Simulation summary

## gas-phase reaction AuMe3(NMe3) → AuMe3 + NMe3
a collision-limit estimate on ωB97M-V//PBE0-D3(BJ) results
remark: not checked against measurements
upper bound on log10(k∞/s⁻¹) at 200 °C: 5.8
upper bound on log10(k∞/s⁻¹) at 300 °C: 8.0
upper bound on log10(k∞/s⁻¹) at 400 °C: 9.6

## the gas-phase reaction SnI4 → SnI3 + I
a collision-limit estimate on PBE0-D3(BJ) results
remark: not checked against measurements
upper bound on log10(k∞/s⁻¹) at 200 °C: -6.0
upper bound on log10(k∞/s⁻¹) at 300 °C: -1.9
upper bound on log10(k∞/s⁻¹) at 400 °C: 1.1

## gas-phase reaction GeEt3 → GeEt2 + Et
a collision-limit estimate on CCSD(T)//PBE0-D3(BJ) results
remark: not checked against measurements
upper bound on log10(k∞/s⁻¹) at 200 °C: -1.2
upper bound on log10(k∞/s⁻¹) at 300 °C: 2.5
upper bound on log10(k∞/s⁻¹) at 400 °C: 5.0

## the gas-phase reaction SnMe(OH)3 → Sn(OH)3 + Me
a collision-limit estimate on ωB97M(2)//PBE0-D3(BJ) results
remark: not checked against measurements
upper bound on log10(k∞/s⁻¹) at 200 °C: -14.0
upper bound on log10(k∞/s⁻¹) at 300 °C: -8.3
upper bound on log10(k∞/s⁻¹) at 400 °C: -4.4

## the gas-phase reaction SnCl3(NH2) → SnCl3 + NH2
a collision-limit estimate on ωB97M(2)//PBE0-D3(BJ) results
remark: not checked against measurements
upper bound on log10(k∞/s⁻¹) at 200 °C: -16.1
upper bound on log10(k∞/s⁻¹) at 300 °C: -10.2
upper bound on log10(k∞/s⁻¹) at 400 °C: -6.1

## gas-phase reaction SnF2Cl2 → SnF2Cl + Cl
a collision-limit estimate on CCSD(T)//PBE0-D3(BJ) results
remark: not checked against measurements
upper bound on log10(k∞/s⁻¹) at 200 °C: -21.3
upper bound on log10(k∞/s⁻¹) at 300 °C: -14.6
upper bound on log10(k∞/s⁻¹) at 400 °C: -9.8

## gas-phase reaction TeH(iPr) → TeH + iPr
a collision-limit estimate on ωB97M-V//PBE0-D3(BJ) results
remark: not checked against measurements; spin-orbit coupling is treated only roughly
upper bound on log10(k∞/s⁻¹) at 200 °C: -3.9
upper bound on log10(k∞/s⁻¹) at 300 °C: -0.2
upper bound on log10(k∞/s⁻¹) at 400 °C: 2.5

## gas-phase reaction BiCl2 → BiCl + Cl
a collision-limit estimate on ωB97M(2)//PBE0-D3(BJ) results
remark: not checked against measurements; spin-orbit coupling is treated only roughly
upper bound on log10(k∞/s⁻¹) at 200 °C: -13.1
upper bound on log10(k∞/s⁻¹) at 300 °C: -8.2
upper bound on log10(k∞/s⁻¹) at 400 °C: -4.7

## gas-phase reaction GaMe2(NH2) → GaMe2 + NH2
a collision-limit estimate on ωB97M(2)//PBE0-D3(BJ) results
remark: not checked against measurements
upper bound on log10(k∞/s⁻¹) at 200 °C: -25.7
upper bound on log10(k∞/s⁻¹) at 300 °C: -18.1
upper bound on log10(k∞/s⁻¹) at 400 °C: -12.7

## the gas-phase reaction TaCl4Br → TaCl4 + Br
a collision-limit estimate on r2SCAN-D4//PBE0-D3(BJ) results
remark: not checked against measurements
upper bound on log10(k∞/s⁻¹) at 200 °C: -15.7
upper bound on log10(k∞/s⁻¹) at 300 °C: -10.0
upper bound on log10(k∞/s⁻¹) at 400 °C: -6.1

## the gas-phase reaction GeF4(SMe2) → GeF4 + Me2S
a collision-limit estimate on ωB97M(2)//PBE0-D3(BJ) results
remark: not checked against measurements; at the collision or kT/h limit
upper bound on log10(k∞/s⁻¹) at 200 °C: 13.0
upper bound on log10(k∞/s⁻¹) at 300 °C: 13.1

## gas-phase reaction WCl5(NHMe) → WCl5 + NHMe
a collision-limit estimate on CCSD(T)//PBE0-D3(BJ) results
remark: not checked against measurements; spin-orbit coupling is treated only roughly
upper bound on log10(k∞/s⁻¹) at 200 °C: -6.3
upper bound on log10(k∞/s⁻¹) at 300 °C: -2.0
upper bound on log10(k∞/s⁻¹) at 400 °C: 1.0

## the gas-phase reaction TiCl3(NC4H8) → TiCl3 + NC4H8, NC4H8: pyrrolidino
a collision-limit estimate on CCSD(T)//PBE0-D3(BJ) results
remark: not checked against measurements
upper bound on log10(k∞/s⁻¹) at 200 °C: -16.4
upper bound on log10(k∞/s⁻¹) at 300 °C: -10.2
upper bound on log10(k∞/s⁻¹) at 400 °C: -5.8

## gas-phase reaction Sc(SiH3)Cl2 → ScCl2 + SiH3
a collision-limit estimate on ωB97M(2)//PBE0-D3(BJ) results
remark: not checked against measurements
upper bound on log10(k∞/s⁻¹) at 200 °C: -7.9
upper bound on log10(k∞/s⁻¹) at 300 °C: -3.5
upper bound on log10(k∞/s⁻¹) at 400 °C: -0.5

## gas-phase reaction GeCl3(dmp) → GeCl3 + dmp, dmp: 3-dimethylaminopropyl
a collision-limit estimate on PBE0-D3(BJ) results
remark: not checked against measurements
upper bound on log10(k∞/s⁻¹) at 200 °C: -14.1
upper bound on log10(k∞/s⁻¹) at 300 °C: -7.9
upper bound on log10(k∞/s⁻¹) at 400 °C: -3.6

## gas-phase reaction [V(OiPr)4]2 → 2 V(OiPr)4
a collision-limit estimate on ωB97M-V//PBE0-D3(BJ) results
remark: not checked against measurements; a ground state's spin is unsure
upper bound on log10(k∞/s⁻¹) at 200 °C: 10.9
upper bound on log10(k∞/s⁻¹) at 300 °C: 12.8

## the gas-phase reaction BeEt2 → BeEt + Et
a collision-limit estimate on CCSD(T)//PBE0-D3(BJ) results
remark: not checked against measurements
upper bound on log10(k∞/s⁻¹) at 200 °C: -20.4
upper bound on log10(k∞/s⁻¹) at 300 °C: -13.5
upper bound on log10(k∞/s⁻¹) at 400 °C: -8.6

## gas-phase reaction PbI3 → PbI2 + I
a collision-limit estimate on ωB97M(2)//PBE0-D3(BJ) results
remark: not checked against measurements
upper bound on log10(k∞/s⁻¹) at 200 °C: 10.4
upper bound on log10(k∞/s⁻¹) at 300 °C: 11.4
upper bound on log10(k∞/s⁻¹) at 400 °C: 12.1

## gas-phase reaction NbCl4(OMe) → NbCl4 + OMe
a collision-limit estimate on PBE0-D3(BJ) results
remark: not checked against measurements
upper bound on log10(k∞/s⁻¹) at 200 °C: -14.6
upper bound on log10(k∞/s⁻¹) at 300 °C: -8.8
upper bound on log10(k∞/s⁻¹) at 400 °C: -4.7

## gas-phase reaction LaCp3(py) → LaCp3 + pyridine, py: pyridine
a collision-limit estimate on ωB97M-V//PBE0-D3(BJ) results
remark: not checked against measurements
upper bound on log10(k∞/s⁻¹) at 200 °C: 9.1
upper bound on log10(k∞/s⁻¹) at 300 °C: 10.7
upper bound on log10(k∞/s⁻¹) at 400 °C: 11.9

## gas-phase reaction Co2(CO)8 → 2 Co(CO)4
a collision-limit estimate on ωB97M-V//PBE0-D3(BJ) results
remark: not checked against measurements; unsure, as CCSD(T) disagrees; the dimer is a loose pair; at the collision or kT/h limit
upper bound on log10(k∞/s⁻¹) at 200 °C: 13.0
upper bound on log10(k∞/s⁻¹) at 300 °C: 13.1
upper bound on log10(k∞/s⁻¹) at 400 °C: 13.1

## gas-phase reaction Se(NMe2) → Se + NMe2
a collision-limit estimate on CCSD(T)//PBE0-D3(BJ) results
remark: not checked against measurements
upper bound on log10(k∞/s⁻¹) at 200 °C: -9.7
upper bound on log10(k∞/s⁻¹) at 300 °C: -5.1
upper bound on log10(k∞/s⁻¹) at 400 °C: -1.9

## the gas-phase reaction Zr(NMe2)4(NH3) → Zr(NMe2)4 + NH3
a collision-limit estimate on ωB97M(2)//PBE0-D3(BJ) results
remark: not checked against measurements
upper bound on log10(k∞/s⁻¹) at 200 °C: 12.8

## gas-phase reaction InCl2(NEt2) → InCl2 + NEt2
a collision-limit estimate on ωB97M-V//PBE0-D3(BJ) results
remark: not checked against measurements
upper bound on log10(k∞/s⁻¹) at 200 °C: -6.3
upper bound on log10(k∞/s⁻¹) at 300 °C: -1.8
upper bound on log10(k∞/s⁻¹) at 400 °C: 1.4

## gas-phase reaction BMe2(NSi2H6) → BMe2 + NSi2H6, NSi2H6: disilylamido
a collision-limit estimate on ωB97M(2)//PBE0-D3(BJ) results
remark: not checked against measurements
upper bound on log10(k∞/s⁻¹) at 200 °C: -42.5
upper bound on log10(k∞/s⁻¹) at 300 °C: -31.5
upper bound on log10(k∞/s⁻¹) at 400 °C: -23.8

## gas-phase reaction Sn(NMe2)3(OH) → Sn(NMe2)3 + OH
a collision-limit estimate on r2SCAN-D4//PBE0-D3(BJ) results
remark: not checked against measurements
upper bound on log10(k∞/s⁻¹) at 200 °C: -18.2
upper bound on log10(k∞/s⁻¹) at 300 °C: -12.0
upper bound on log10(k∞/s⁻¹) at 400 °C: -7.6

## gas-phase reaction TeMe(NEtMe) → TeMe + NEtMe
a collision-limit estimate on PBE0-D3(BJ) results
remark: not checked against measurements; spin-orbit coupling is treated only roughly
upper bound on log10(k∞/s⁻¹) at 200 °C: 1.2
upper bound on log10(k∞/s⁻¹) at 300 °C: 4.3
upper bound on log10(k∞/s⁻¹) at 400 °C: 6.4

## gas-phase reaction MoCl4(NCMe)2 → MoCl4(NCMe) + MeCN, NCMe: acetonitrile
a collision-limit estimate on CCSD(T)//PBE0-D3(BJ) results
remark: not checked against measurements
upper bound on log10(k∞/s⁻¹) at 200 °C: 12.2

## gas-phase reaction Hf(NMe2)3(dmp) → Hf(NMe2)3 + dmp, dmp: 3-dimethylaminopropyl
a collision-limit estimate on ωB97M(2)//PBE0-D3(BJ) results
remark: not checked against measurements
upper bound on log10(k∞/s⁻¹) at 200 °C: -19.3
upper bound on log10(k∞/s⁻¹) at 300 °C: -12.2
upper bound on log10(k∞/s⁻¹) at 400 °C: -7.1

## gas-phase reaction PCl2(NiPr2) → PCl2 + NiPr2
a collision-limit estimate on ωB97M(2)//PBE0-D3(BJ) results
remark: not checked against measurements
upper bound on log10(k∞/s⁻¹) at 200 °C: -13.8
upper bound on log10(k∞/s⁻¹) at 300 °C: -7.8
upper bound on log10(k∞/s⁻¹) at 400 °C: -3.7

## gas-phase reaction InMe2Et → InMe2 + Et
a collision-limit estimate on PBE0-D3(BJ) results
remark: not checked against measurements
upper bound on log10(k∞/s⁻¹) at 200 °C: -6.7
upper bound on log10(k∞/s⁻¹) at 300 °C: -2.2
upper bound on log10(k∞/s⁻¹) at 400 °C: 0.9

## gas-phase reaction Ba(OtBu)2 → Ba(OtBu) + OtBu
a collision-limit estimate on PBE0-D3(BJ) results
remark: not checked against measurements
upper bound on log10(k∞/s⁻¹) at 200 °C: -23.5
upper bound on log10(k∞/s⁻¹) at 300 °C: -16.2
upper bound on log10(k∞/s⁻¹) at 400 °C: -11.1